{"formula": "Mg₂CdZnS₄", "sg": "Cm", "xc": "rVV10", "remark": "doubtful: it includes the strain energy of another functional's geometry", "formation energy per atom [eV per atom]": -1.19}
{"formula": "Ca₃ScPt₄", "sg": "P4/mmm", "xc": "r2SCAN", "formation energy per atom [eV per atom]": -1.04}
{"formula": "CdZnSnO₄", "sg": "P2/m", "xc": "r2SCAN", "formation energy per atom [eV per atom]": -1.61}
{"formula": "orthorhombic perovskite magnesium metagermanate", "xc": "LDA", "remark": "doubtful: it includes the strain energy of another functional's geometry", "formation energy per atom [eV per atom]": -2.32, "experiment": "MgGeO3 (phase not stated): formation enthalpy = -1208.3 kJ/mol (298 K)"}
{"formula": "ordered Hf₁.₅Zr₀.₅C", "sg": "R3̄m", "xc": "PET-MAD-S 1.6 (machine-learned potential)", "formation energy per atom [eV per atom]": -0.73}
{"formula": "CsRbAuBr₄", "sg": "Pmmm", "xc": "PBEsol", "formation energy per atom [eV per atom]": -1.21}
{"formula": "Mg₃Al₂O₆", "sg": "R3m", "xc": "r2SCAN", "formation energy per atom [eV per atom]": -3.05}
{"formula": "cubic lead hafnate", "xc": "HSE06", "remark": "doubtful: it includes the strain energy of another functional's geometry", "formation energy per atom [eV per atom]": -2.63}
{"formula": "LaAu₃O₄", "sg": "Pm3̄n", "xc": "r2SCAN", "formation energy per atom [eV per atom]": -1.03}
{"formula": "CaAu₄Pt₂", "sg": "I4/mmm", "xc": "r2SCAN", "formation energy per atom [eV per atom]": -0.41}
{"formula": "LaAlS3", "sg": "R-3c", "xc": "HSE06", "formation energy per atom [eV per atom]": -1.72}
{"formula": "Ti₄Pt₅Pd", "sg": "P4/mmm", "xc": "r2SCAN+SOC", "formation energy per atom [eV per atom]": -0.82}
{"formula": "Be4Mg2SeTe5", "sg": "Cm", "xc": "PBEsol", "formation energy per atom [eV per atom]": -0.52}
{"formula": "PbCdSe₂", "sg": "Amm2", "xc": "r2SCAN+rVV10", "formation energy per atom [eV per atom]": -0.52}
{"formula": "TlSbF4", "sg": "C2", "xc": "PBEsol", "formation energy per atom [eV per atom]": -2.13}
{"formula": "Ag₂MnF₆", "sg": "C2/m", "xc": "vdW-DF-C09", "remark": "doubtful: it includes the strain energy of another functional's geometry", "formation energy per atom [eV per atom]": -1.86}
{"formula": "CsRbCd₂SbAs", "sg": "P1", "xc": "PET-OMAD-S (machine-learned potential)", "formation energy per atom [eV per atom]": -0.40}
{"formula": "LiNbCoAl", "sg": "P4̄3m", "xc": "LDA", "remark": "doubtful: it includes the strain energy of another functional's geometry", "formation energy per atom [eV per atom]": -0.20}
{"formula": "ordered AlP₀.₅As₀.₅", "sg": "R3̄m", "xc": "r2SCAN", "formation energy per atom [eV per atom]": -0.35}
{"formula": "RuSn₂", "sg": "I4/mcm", "xc": "PBEsol", "formation energy per atom [eV per atom]": -0.19}
{"formula": "HfPdAu₆", "sg": "C2", "xc": "MS1", "remark": "doubtful: it includes the strain energy of another functional's geometry", "formation energy per atom [eV per atom]": -0.33}
{"formula": "Ni4SiGe", "sg": "Pmn21", "xc": "r2SCAN+rVV10", "formation energy per atom [eV per atom]": -0.40}
{"formula": "Ni₄Cu₅", "sg": "I4/mmm", "xc": "r2SCAN+rVV10", "formation energy per atom [eV per atom]": 0.05}
{"formula": "Rb₃RhO₄", "sg": "I4/mmm", "xc": "r2SCAN", "formation energy per atom [eV per atom]": -1.24}